{"formula": "CoCuF4", "sg": "P-421m", "case": "2 + 2 superlattice", "xc": "DFT-HSE06", "net magnetic moment μ [μB/atom]": 0.7}
{"formula": "CoNi", "sg": "P4/nmm", "case": "4/4 superlattice", "xc": "TM", "net magnetic moment μ [μB/atom]": 1.2, "lab value": "CoNi (Fm-3m): saturation moment per atom = 1.2 μB (extrapolated to 0 K and infinite field, magnetic induction)"}
{"formula": "Mn2FeIr2CoAl2", "sg": "P-4m2", "xc": "r2SCAN+rVV10", "net magnetic moment μ [μB/atom]": 1.4}
{"formula": "Mg2RuIrZn2", "sg": "Cm", "case": "2/2 superlattice", "xc": "DFT-r2SCAN", "net magnetic moment μ [μB/atom]": 0.1}
{"formula": "LaTaFeSn2", "sg": "Cmmm", "case": "2/2 superlattice", "xc": "DFT-r2SCAN", "net magnetic moment μ [μB/atom]": 0.6}
{"formula": "BaSrEuBi2", "sg": "P2/m", "case": "1/1 superlattice", "xc": "TASK", "net magnetic moment μ [μB/atom]": 1.4}
{"formula": "VTe2", "sg": "P-3m1", "xc": "LDA+SOC", "net magnetic moment μ [μB/atom]": 0.3}
{"formula": "Ir2Co2SiGe", "sg": "P4/nmm", "case": "2/2 superlattice", "xc": "DFT-PBEsol", "net magnetic moment μ [μB/atom]": 0.2}
{"formula": "MoFePt2", "sg": "P4/mmm", "xc": "DFT-PBEsol", "net magnetic moment μ [μB/atom]": 0.8}
{"formula": "HoCsS2", "sg": "R-3m", "xc": "MVS", "remark": "not the ground state", "net magnetic moment μ [μB/atom]": 1.0}
{"formula": "NbIrCo2", "sg": "Ama2", "xc": "DFT-r2SCAN", "net magnetic moment μ [μB/atom]": 0.5}
{"formula": "Mg4TiIn", "sg": "Amm2", "xc": "DFT-r2SCAN", "net magnetic moment μ [μB/atom]": 0.4}